DFT results

Within DFT (PBE), AlN (space group P63/mmc) (initially NiAs-type) (remark: doubtful) is found to have a lowest zone-center optical phonon frequency (negative if imaginary) of 183.1 cm⁻¹.